Calculated properties

Calculations on Mg5Y (C2/m) with DFT-HSE06 (remark: doubtful: it includes the strain energy of another functional's geometry) yield an enthalpy of formation of -0.03 eV/atom.
Calculations on SnPtS3Se (Pm) with DFT-r2SCAN (remark: doubtful: it includes the strain energy of another functional's geometry) yield an enthalpy of formation of -0.50 eV/atom.
With DFT (LDA), we obtain for alpha-PbO2 (Pbcn) (remark: doubtful: it includes the strain energy of another functional's geometry) an enthalpy of formation of -1.16 eV/atom. When PbO2 (Pbcn) is measured, the formation enthalpy is -0.9183 eV/atom (α, 298 K).
Calculations on NaLi3Nb4O12 (Im-3m) with DFT (LDA) (remark: doubtful: it includes the strain energy of another functional's geometry) yield an enthalpy of formation of -2.82 eV/atom.
Calculations on Be2Ag4SiGeSe8 (Amm2) with LAK (remark: doubtful: it includes the strain energy of another functional's geometry) yield an enthalpy of formation of -0.38 eV/atom.
With r2SCAN+D3(BJ), we obtain for RuBi4I2 (I4/m) an enthalpy of formation of -0.32 eV/atom.
With MS-B86bl, we obtain for TaPt2Pd (Pmmn) (remark: doubtful: it includes the strain energy of another functional's geometry) an enthalpy of formation of -0.73 eV/atom.
With DFT-HSE06, we obtain for BaAg2ZnPb (Imm2) an enthalpy of formation of -0.26 eV/atom.
Calculations on Sc5NbRu8In2 (P2/m) with optB86b-vdW (remark: doubtful: it includes the strain energy of another functional's geometry) yield an enthalpy of formation of -0.42 eV/atom.
Calculations on Y4HfAu5 (P4/mmm) with MACE-MPA-0 (machine-learned potential) yield an enthalpy of formation of -0.77 eV/atom.
With DFT-r2SCAN, we obtain for Mg2Au2Ga (P4/mbm) an enthalpy of formation of -0.44 eV/atom.
Calculations on CdY2Cu2 (P4/mbm) with vdW-DF2 (remark: doubtful: it includes the strain energy of another functional's geometry) yield an enthalpy of formation of -0.36 eV/atom.
With HSE06+D3(BJ), we obtain for C2H3AgClN (P21/m) (remark: doubtful: it includes the strain energy of another functional's geometry) an enthalpy of formation of -0.06 eV/atom.
With optB88-vdW, we obtain for Zr4Se3S (C2) (remark: doubtful: it includes the strain energy of another functional's geometry) an enthalpy of formation of -1.49 eV/atom.
Calculations on CGe2Si5 (Pmm2) with DFT-HSE06 (remark: doubtful: it includes the strain energy of another functional's geometry) yield an enthalpy of formation of 0.25 eV/atom.
With r2SCAN+D4, we obtain for Na5PO4Te (P4/nmm) an enthalpy of formation of -2.00 eV/atom.
With PET-MAD-S 1.6 (machine-learned potential), we obtain for MoRu8 (I4/mmm) an enthalpy of formation of 0.10 eV/atom.
With rVV10, we obtain for WPtSe2Te2 (P-3m1) an enthalpy of formation of -0.06 eV/atom.
With DFT-PBEsol, we obtain for Ba2PtCu (Amm2) an enthalpy of formation of -0.38 eV/atom.
With DFT-r2SCAN, we obtain for Sb2AsBi (I-42d) an enthalpy of formation of 0.20 eV/atom.
With optPBE-vdW, we obtain for Sc4SeS3 (Cmmm) (remark: doubtful: it includes the strain energy of another functional's geometry) an enthalpy of formation of -1.94 eV/atom.
Calculations on Li2MgSnSe4 (I-4) with rSCAN (remark: doubtful: it includes the strain energy of another functional's geometry) yield an enthalpy of formation of -1.10 eV/atom.
With DFT-HSE06, we obtain for Gd3SnO (Pm-3m) (remark: doubtful: it includes the strain energy of another functional's geometry) an enthalpy of formation of -1.47 eV/atom.
With PET-OMat-S+D3(BJ) (machine-learned potential), we obtain for PbCd3SeTe3 (Pmm2) an enthalpy of formation of -0.33 eV/atom.